Simulation summary

HSE06-D3(BJ)//r²SCAN+rVV10 gives the reaction H2S(g) → SH* + H* (dissociative adsorption; SH goes to the In atom and H to the As atom) at two bonded surface atoms (bare In and bare As) on clean InAs(110) (1.57 nm² cell) (remark: r2SCAN+rVV10 missed its lab check on barriers) an activation barrier (from the adsorbed state) of 1.05 eV, a transition-state energy (relative to the separated reactants) of 0.18 eV and a reverse barrier of 1.10 eV.
HSE06-D3(BJ)//r²SCAN+rVV10 predicts that the reaction C2H5* → H* + C2H4(g) (β-hydride elimination; the group's β H atom goes to a surface As atom that is bonded to its site) at two atoms of one trimer (As-C2H5 and bare As) on otherwise clean GaAs(111)B-2×2 (1.66 nm² cell) (remark: not checked against measurements; a higher saddle may lie on the way; other bonds change too; the forward barrier counts from a state in which a bond has already changed; the saddle covers only part of the step; the surface rearranged as it relaxed) has an activation barrier (from the start of the path) of 1.85 eV and a reverse barrier (from the adsorbed products) of 0.67 eV.
HSE06-D3(BJ)//r²SCAN+rVV10 with a CCSD(T) cluster correction predicts that the etch step (*O)3SiCl + H2O(g) → (*O)2SiCl(OH) + *OH (H2O breaking the Si-O back bond) on α-cristobalite SiO2(101) slab terminated with Cl at an areal density of 4.9 nm⁻² (1.63 nm² cell) (remark: r2SCAN+rVV10 missed its lab check on barriers) has an activation barrier (from the adsorbed state) of 1.53 eV, a transition-state energy (relative to the separated reactants) of 1.34 eV, a reverse barrier of 1.30 eV and an overall barrier (largest rise from any state to a later one) of 1.53 eV.
RPBE//r²SCAN+rVV10 gives the reaction O-H* + O-Al(iBu)2* → (O)2Al(iBu)* + isobutane (later ligand exchange; following O-H* + Al(iBu)3 → O-Al(iBu)2* + isobutane; the grafted Al is bonded to one O and one OH of the surface) on α-Al2O3(0001) hydroxylated to 15.3 bridging OH/nm² (1.37 nm² cell) (remark: r2SCAN+rVV10 missed its lab check on barriers) an activation barrier of 0.74 eV and a reverse barrier (from the adsorbed products) of 1.34 eV.
HSE06-D3(BJ)//r²SCAN+rVV10 predicts that the reaction N-SiH(NMe2)2* + N → N-Si(NMe2)2* + NH (hydrogen abstraction by a radical; following N-H* + SiH(NMe2)3 → N-SiH(NMe2)2* + HNMe2; the grafted Si is bonded to one NH of the surface) on (0001)-oriented beta-Si3N4 with surface concentrations of 6.0 NH2/nm2 and 6.0 NH/nm2 (1.50 nm² cell) (remark: not checked against measurements) has an activation barrier (from the adsorbed state) of 0.48 eV, a transition-state energy (relative to the separated reactants) of 0.39 eV, a reverse barrier (from the adsorbed products) of 0.20 eV and an overall barrier (largest rise from any state to a later one, desorption included) of 0.50 eV.
r²SCAN+rVV10 gives the etch step H(g) → H (on its neighbour Ge), with the surface's Ge-Ge parted (the first reaction of H• near the Si-Ge back bond of (*Ge)(*Si)SiH2; once the site has reacted with 1 H2) on 2×1-reconstructed Si0.5Ge0.5(100) surface, one H per dimer atom (near the site: one Ge atom starts bonded to Si at 2.39, Ge at 2.43, Ge at 2.44, Ge at 2.45 Å, 1.22 nm² cell) (remark: this method missed its lab check on barriers; another bond may react more easily; no saddle was found; one random arrangement of the alloy; semilocal DFT tends to lower or remove radicals' barriers) an activation barrier (from the start of the path) of 0.00 eV.
RPBE//r²SCAN+rVV10 gives the etch step (*Ge)2(*GeH)Ge(SH) + HCl(g) → (*Ge)2GeCl(SH) + *GeH2 (HCl breaking the Ge-Ge dimer bond) on Ge(100)-(2×1), with one SH and one H on each dimer, and every SH on the same side of the row (at a site where one Ge atom starts bonded to S at 2.26, Ge at 2.45, Ge at 2.46, Ge at 2.50 Å, 1.28 nm² cell) (remark: r2SCAN+rVV10 missed its lab check on barriers; a lower path may exist) an activation barrier (from the adsorbed state) of 1.59 eV, a transition-state energy (relative to the separated reactants) of 1.59 eV and a reverse barrier of 1.18 eV.
RPBE//r²SCAN+rVV10 gives the etch step ClF3(g) → Cl (on 2 O) + 3 F (each on 1 Ti) (ClF3 breaking its Cl-F bond) on tetragonal SrTiO3(001) exposing a bare TiO2 surface plane (1.21 nm² cell) (remark: not checked against measurements; a lower path may exist) an activation barrier (from the adsorbed state) of 0.10 eV, a transition-state energy (relative to the separated reactants) of -1.21 eV and a reverse barrier of 2.83 eV.
r²SCAN+rVV10 gives the reaction Si-H* + Cu(acac)2 → Si-Cu(acac)* + Hacac (ligand exchange on a hydrogen-ended surface) on H-terminated Si(100)-(2×1) with one H per dimer atom (1.18 nm² cell) (remark: not checked against measurements; crowded by its periodic images) an activation barrier (from the adsorbed state) of 1.24 eV, a transition-state energy (relative to the separated reactants) of 0.56 eV, a reverse barrier (from the adsorbed products) of 0.87 eV and an overall barrier (largest rise from any state to a later one, desorption included) of 1.24 eV.
RPBE//r²SCAN+rVV10 predicts that the reaction O-SiH2(NHtBu)* + H2O → O-SiH2(OH)* + tBuNH2 (co-reactant's ligand exchange; following O-H* + SiH2(NHtBu)2 → O-SiH2(NHtBu)* + tBuNH2; the grafted Si is bonded to two O of the surface) on monoclinic HfO2(-111) ALD starting surface with 2.3 terminal hydroxyls and 2.3 bridging hydroxyls (OH) per nm² (1.31 nm² cell) (remark: r2SCAN+rVV10 missed its lab check on barriers; a higher saddle may lie on the way; the barrier may be largely the molecule's release from another site) has an activation barrier (from the adsorbed state) of 1.93 eV and a transition-state energy (relative to the separated reactants) of 1.25 eV.
HSE06-D3(BJ)//r²SCAN+rVV10 predicts that the etch step NF3(g) → 2 F (each on 1 Ti) + NF (on 1 O), with the surface's Ti-O parted (NF3 breaking its N-F bond) on adsorbate-free rutile-type TiO2(110) (1.15 nm² cell) (remark: not checked against measurements; sensitive to the slab's thickness) has an activation barrier (from the adsorbed state) of 1.01 eV, a transition-state energy (relative to the separated reactants) of 0.62 eV, a reverse barrier of 4.29 eV and an overall barrier (largest rise from any state to a later one) of 1.01 eV.
HSE06-D3(BJ)//r²SCAN+rVV10 with a ωB97M-V cluster correction predicts that the reaction SiHCl3(g) → SiHCl2* + Cl* (dissociative adsorption; SiHCl2 goes to the Ge atom and Cl to the Sn atom) at the two atoms of one dimer (bare Ge and bare Sn) on otherwise hydrogen-terminated Ge(001) 2x1 surface (2.56 nm² cell) (remark: r2SCAN+rVV10 missed its lab check on barriers) has an activation barrier (from the adsorbed state) of 0.73 eV, a transition-state energy (relative to the separated reactants) of 0.13 eV, a reverse barrier of 1.77 eV and an overall barrier (largest rise from any state to a later one) of 0.73 eV.
HSE06-D3(BJ)//r²SCAN+rVV10 predicts that the ligand transfer F* + Ga(NMe2)3 → NMe2* + GaF(NMe2)2, which hands NMe2 to a top Al atom (originally bonded to 6 F) on 6-fold site of α-AlF3(01-12) (1.92 nm² cell) (remark: r2SCAN+rVV10 missed its lab check on barriers; the saddle may be that of another motion) has an activation barrier (from the adsorbed state) of 1.86 eV, a transition-state energy (relative to the separated reactants) of -1.29 eV, a reverse barrier (from the adsorbed products) of 0.75 eV and an overall barrier (largest rise from any state to a later one, desorption included) of 3.74 eV.